{"compound": "vacuum-separated ZrO2 (100) slab containing 6 cation planes and constructed from the non-centrosymmetric orthorhombic structure (space group Pca2_1)", "system": "polar axis c, 2×1 cell, bare", "method": "PBEsol on r²SCAN+rVV10 geometries", "remark": "not checked against measurements", "surface formation energy (mean of both faces) [J m⁻²]": 1.5, "relative energy with the bulk monoclinic (P21/c) phase set to zero [meV per cation]": 442.3, "relative energy of the parent bulk polymorph, referenced to bulk monoclinic P21/c [meV per cation]": 52.3, "vacuum-level difference ΔE_vac between the two sides (absolute value) [eV]": 0.00}
{"compound": "vacuum-separated Hf0.5Zr0.5O2 (110) slab containing 8 cation planes and constructed from the non-centrosymmetric orthorhombic structure (space group Pca2_1)", "system": "polar axis c, Hf and Zr in alternate planes, with 3 H2O taken up on each face per 37 Å² cell", "method": "PBEsol on r²SCAN+rVV10 geometries", "remark": "the same calculation in r2SCAN+rVV10 missed its lab check", "surface formation energy (mean of both faces, relative to the crystal and free H2O at 0 K) [J m⁻²]": -0.4, "ΔE_ads per H2O vs. the bare slab (exothermic if negative) [eV]": -1.535}
{"compound": "vacuum-separated HfO2 (001) slab containing 6 cation planes and constructed from the non-centrosymmetric orthorhombic structure (space group Pca2_1)", "system": "polar axis c, at +1.5% biaxial strain, with 1 × (OH⁻ added on the positive face and H⁺ added on the negative face) per 27 Å² cell", "method": "r²SCAN on r²SCAN+rVV10 geometries", "remark": "not checked against measurements", "surface formation energy (mean of both faces, relative to the equally strained crystal and free H2O at 0 K) [J m⁻²]": 1.3, "energy relative to the bulk monoclinic (P21/c) phase without strain and free H2O at 0 K [meV per cation]": 454.7, "excess energy of the equally strained parent bulk over the zero-strain bulk monoclinic polymorph (P21/c) [meV per cation]": 77.1}
{"compound": "freestanding (110)-oriented rutile GeO2 (P42/mnm) film 4 cation layers thick", "system": "at -2% biaxial strain, bare", "method": "r²SCAN+rVV10", "remark": "not checked against measurements", "surface formation energy (mean of both faces, relative to the equally strained crystal) [J m⁻²]": 1.4, "energy relative to the bulk rutile (P42/mnm) phase without strain [meV per cation]": 427.2, "energy of the equally strained crystal that it was cut from relative to the bulk rutile (P42/mnm) phase without strain [meV per cation]": 52.5, "vacuum-level difference ΔE_vac between the two sides (absolute value) [eV]": 0.00}